First-principles data

| formula | symmetry | case | theory | remark | result |
|---|---|---|---|---|---|
| Mo (110), bare | - | inhibitor layer of ethanethiol (bound by EtSH → C2H5S* + ½ H2), 1.54 nm² cell | optB88-vdW//r2SCAN+rVV10 | r2SCAN+rVV10 missed its lab check on layers' densities and losses | saturation coverage, until sites run out or further molecules gain over 2.0 eV less than the first 6.5 molecules per nm² |
| surface-hydroxylated α-Al2O3(0001) with bridge-bonded OH at an areal density of 15.3 nm⁻² | - | band of the bend of OH bonded to two Al (the 3rd highest in wavenumber of 4 such; 2 modes per cell) at the reacting site after the step O-H* + MoOCl4 → O-MoOCl3* + HCl, 1.4 nm² cell | DFT (PBEsol) | such values missed their lab check in r2SCAN+rVV10; the product may have lower forms; less sure, as it couples to atoms that were held | ω_harm (intensity-weighted mean) 818 cm^-1 |
| Mn_Si substitutional defect at the (011) twin boundary in MnP-type NiSi | - | one solute atom per 0.66 nm² | RPBE | not checked against measurements | solute binding energy at the most stable site relative to a substitutional site in bulk NiSi, negative if bound 0.12 eV |
| single oxygen vacancy near the interface between (100)-oriented orthorhombic Hf0.5Zr0.5O2 and the amorphous SiO2 beneath it | - | 4.6 Å into the amorphous SiO2 from interface 2, at a site bonded to 2 Si | HISS | one site in one model; a metastable level in HSE06; not converged with the cell's size; the same calculation in HSE06 missed its lab check | ε(+2/+1) − E_VBM (orthorhombic Hf0.5Zr0.5O2) 4.15 eV |
| gas-phase formation of RhH(CO)2 and BH2CH2CHCH2 from Rh(CH2CHCH2)(CO)2 and BH3 via ligand exchange | - | - | PW6B95-D3(BJ)//ωB97X-D3(BJ) | not checked against measurements | relative enthalpy ΔH of the singlet TS in step 2 of 2 at 298 K (separated reactants as zero) -23.8 kJ/mol |
| P-substituted (112)[1-10] STGB (Mo site) of C11b MoSi2 | - | 2.44 solute atoms per nm² | LAK + Landauer transport | the same calculation in r2SCAN missed its lab check on pure metals' clean boundaries; may not be converged; sensitive to the cell, as the crystal has few channels | solute-induced increase in specific grain boundary resistance 13.7 fΩ m²; RA product 30.1 fΩ m²; 1 − T̄ (T̄ = mean electron transmission probability) 77.8 %; Landauer conductance per unit cross-sectional area 0.02582 ×10¹⁵ S/m² |
| W (110), bare | - | reaction benzotriazole → C6H4N3* + H* (by C-H scission), 1.13 nm² cell | RPBE//r2SCAN+rVV10 | r2SCAN+rVV10 missed its lab check on barriers | energy barrier with respect to the adsorbed state 0.71 eV; energy of the transition state with respect to the separated reactants -0.72 eV |
| gaseous Mn(EtCp)2 | - | name: bis(ethylcyclopentadienyl)manganese | r2SCAN-D4//ωB97X-D3(BJ) | not checked against measurements; the double hybrid and the other functionals disagree; a ground state's spin is unsure | EA_ad 0.75 eV |
| Cp adsorbed on Al/Ni-terminated NiAl(110) precovered with 2.1 I per nm² | - | 0.94 nm² cell | rev-vdW-DF2 | this method missed its lab check on clean surfaces | formation energy ΔE_f with respect to gaseous CH4 and H2 5.23 eV; shift in adsorption energy vs. the clean surface (positive if weaker) -0.15 eV |
| the reaction SiHCl3* → SiCl3* + H* on Ni-terminated δ-Ni2Si(100) (axes b < a < c) | - | - | rev-vdW-DF2 | it probably has a faster way to split | Si–H distance in the transition state, breaking bond 2.23 Å; magnitude of the imaginary frequency at the transition state in the rigid-slab approximation 232 cm^-1; net Bader charge of the adsorbate at the transition state -0.20 e; ΔZPE‡ (forward) -0.04 eV |
| Si2ON2 | Cmc21, #36 | interstitial potassium atom (K_i) | DFT (r2SCAN) | this charge state isn't settled | d_NN(K–O) at q = -1 2.44 Å; d_NN(K–O) at q = -2 2.46 Å |
| wurtzite CdS | P63mc | Ge on S's site, with the pure elements as reservoirs | r2SCAN+rVV10 with HSE06 band edges | not checked against measurements | defect formation energy at mid-gap 4.11 eV; most stable charge state with the Fermi level at midgap 0.00 e |
| EtSH adsorbed on 4H-SiC(0001), with one OH on each top Si atom | - | coverage 1.02 per nm², intact | r2SCAN+rVV10 | an idealized termination | smallest H-acceptor separation among surface-donated O-H···S hydrogen bonds 2.52 Å |
| diamond-cubic Ge | Fd-3m, #227 | phosphorus-hydrogen pair (P_Ge–H_i), at the measured lattice, charge 0, C3v symmetry, local vibrational mode: the 3rd highest of 4, 2-fold degenerate | DFT (PBEsol) | the structure may be metastable in r2SCAN | harmonic mode frequency ω (64-site supercell, Brillouin zone sampled at one point) 320 cm^-1 |
| reaction O2* → 2 O* on Ru/Si-terminated CsCl-type RuSi(110) precovered with 13.4 O per nm² | - | 0.97 nm² cell | optB88-vdW//rev-vdW-DF2 | the same calculation in rev-vdW-DF2 missed its lab check on clean surfaces' barriers; the layer has a lower arrangement that the search missed; the surface itself rearranges; the layer rearranges into a higher form than its reference, and a lower one may exist; may include a further rebuilding of the surface; the path may rise further; any barrier to entering the layer is left out; only an estimate, as no saddle converged | E_a,app (from the gas-phase reactant) -2.50 eV |
| Ta3Be2 | P4/mbm, #127 | averaged over orientations, single crystal with fully diffuse surfaces | PBEsol + a Boltzmann size-effect model | not checked against measurements; its bulk resistivity comes from a calculation that missed its lab check; the phonons aren't converged | resistivity of a 5 nm wide square wire at 295 K 53.6 μΩ-cm; resistivity of a 10 nm wide square wire at 295 K 43.7 μΩ-cm; resistivity of a 20 nm wide square wire at 295 K 39.0 μΩ-cm; resistivity of a 50 nm wide square wire at 295 K 36.4 μΩ-cm |